{"compound": "ScCuRbF6", "space_group": "P312, No. 149", "method": "DFT-r2SCAN", "589 nm reflectivity [%]": 3.745, "index of refraction n for 589 nm light": 1.480, "extinction coefficient κ (λ = 589 nm)": 0.008, "index of refraction n for 193 nm light": 1.503, "extinction coefficient κ (λ = 193 nm)": 0.067}
{"compound": "CrMo2ZrN4", "space_group": "P3m1, No. 156", "method": "DFT-r2SCAN", "589 nm reflectivity [%]": 59.83, "index of refraction n for 589 nm light": 2.520, "extinction coefficient κ (λ = 589 nm)": 3.565, "index of refraction n for 193 nm light": 2.389, "extinction coefficient κ (λ = 193 nm)": 1.773}
{"compound": "AuAg2SnBi", "space_group": "P3m1", "system": "on the lattice of AuIn2SnBi", "method": "DFT-r2SCAN", "589 nm reflectivity [%]": 75.00, "index of refraction n for 589 nm light": 1.594, "extinction coefficient κ (λ = 589 nm)": 4.333, "index of refraction n for 193 nm light": 0.698, "extinction coefficient κ (λ = 193 nm)": 1.485}
{"compound": "V3B2", "space_group": "P4/mbm, No. 127", "system": "+1.6% (001) biaxial strain", "method": "vdW-DF-cx", "589 nm reflectivity [%]": 53.97, "index of refraction n for 589 nm light": 3.790, "extinction coefficient κ (λ = 589 nm)": 3.161, "index of refraction n for 193 nm light": 1.443, "extinction coefficient κ (λ = 193 nm)": 2.287}
{"compound": "Ni2CoTa", "space_group": "Amm2, No. 38", "system": "+3% biaxial strain in (001), no Poisson relaxation", "method": "DFT-PBEsol", "589 nm reflectivity [%]": 63.13, "index of refraction n for 589 nm light": 4.640, "extinction coefficient κ (λ = 589 nm)": 4.304, "index of refraction n for 193 nm light": 1.077, "extinction coefficient κ (λ = 193 nm)": 2.347}
{"compound": "Ruddlesden-Popper Ba2ZrO4", "space_group": "I4/mmm", "method": "HSE06+BSE", "589 nm reflectivity [%]": 13.59, "index of refraction n for 589 nm light": 2.168}
{"compound": "TiZrCa2O6", "space_group": "P4/mmm, No. 123", "method": "G0W0+BSE", "589 nm reflectivity [%]": 14.27, "index of refraction n for 589 nm light": 2.214}
{"compound": "GaKFr2Cl6", "space_group": "Fm-3m, No. 225", "method": "DFT-r2SCAN", "589 nm reflectivity [%]": 7.596, "index of refraction n for 589 nm light": 1.761, "extinction coefficient κ (λ = 589 nm)": 0.000, "index of refraction n for 193 nm light": 2.217, "extinction coefficient κ (λ = 193 nm)": 0.020}